First-principles data

α-GaAsO4 [P3121] (+3% biaxial strain in the (11-20) plane, other dimensions held) was studied in PBE0@PBE, where its calculated smallest direct gap equals 5.606 eV.
cubic MgLi2 [Fd-3m] (-1% biaxial strain in the (001) plane) was studied in LDA, where its volume equals 18.2 Å³ per atom.